formula	space group	system	method	result	experimental value
NaBa$_{6}$In$_{2}$O$_{6}$	I4/mmm, no. 139	-	DFT-r2SCAN	bulk modulus B$_{0}$ 53 GPa	-
Li3Mn4FeNi3CuGe4	P-43m	-	DFT-r2SCAN	bulk modulus B$_{0}$ 108 GPa	-
orthorhombic CaYbCdSb2	Cmc21	-	DFT-HSE06	computed minimum direct band gap 0.91 eV	-
CaMgTe$_{2}$	P$\bar{3}$m1, no. 164	(10$\bar{1}$2) slab	r2SCAN+rVV10	surface energy per unit area 0.6 J/m2	-
Ag$_{6}$Nb$_{7}$S$_{13}$F	P6$_{3}$, no. 173	-	r2SCAN+rVV10	net magnetic moment μ 0.0 Bohr magnetons per atom	-
AgCuRh$_{2}$O$_{4}$	R$\bar{3}$m, no. 166	-	DFT-r2SCAN	computed bandgap 0.8 eV	-
δ-dinickel silicide	-	(013) slab, without spin polarization	DFT-r2SCAN	WF 5.1 eV	Ni2Si (Pnma): work function 4.9 eV
HgTaO$_{3}$	I4$_{1}$22, no. 98	-	DFT-r2SCAN	shear modulus G 72 GPa; elastic modulus 183 GPa	-
CuIn5S8	F-43m	temperature: 300	Boltzmann equation in the hybrid HSE06	average lattice thermal conductivity at 300 K from the Boltzmann transport equation (HSE06) 2.81 W m⁻¹ K⁻¹; HSE06 Boltzmann-transport lattice thermal conductivity κ$_{l}$ along the poorest-conducting direction at 300 K 2.81 W m⁻¹ K⁻¹; highest-to-lowest directional ratio of lattice thermal conductivity κ$_{l}$ at 300 K obtained by solving the BTE with HSE06 1.00; mean relative phonon linewidth at 300 K (HSE06) 3.0 %; fractional contribution of the wave-like channel to κ$_{ph}$ at T = 300 K (BTE, HSE06 force constants) 9.81 %	-
Au3Sn5P6	I-43m	temperature: 600, bands: hse06, carriers: holes, doping: 19	strained cells' stresses (r2SCAN+rVV10)	P-wave modulus M as provided to AMSET 114 GPa	-
B2 WMo	Pm$\bar{3}$m, no. 221	-	DFT-r2SCAN	bulk modulus B$_{0}$ 298 GPa	-
Sb6Te13	R-3m	-	rev-vdW-DF2	V/N 32 Å^3/atom	-
Ni$_{5}$Ag$_{7}$Zn$_{2}$Al$_{2}$Ge$_{2}$	P4/mmm, no. 123	-	DFT-r2SCAN	net magnetic moment μ 0.0 Bohr magnetons per atom	-
LaY$_{2}$Ga	P4/mmm, no. 123	-	DFT-r2SCAN	V/N 29 Å^3/atom	-
Sn$_{2}$As$_{3}$P	Imm2, no. 44	(100) slab	DFT-r2SCAN	surface energy per unit area 0.7 J/m2	-
Nb$_{2}$CH	R$\bar{3}$m, no. 166	spin-orbit: if heavy	DFT-r2SCAN	ω$_{log}$ (r2SCAN, with any SOC correction) 28.7 meV; r2SCAN London penetration depth λ$_{L}$ in the clean limit, including any SOC correction 45 nm; coherence length ξ of the defect-free superconductor from r2SCAN, with any correction for spin-orbit interaction 233 nm; spread of the SC gap Δ(k) over the FS (r2SCAN, incl. any SOC correction) 75 %; λ⟨ω²⟩ (r2SCAN, with any SOC correction) 1033 meV²; thermodynamic critical field H$_{c}$ at 0 K 25 mT	-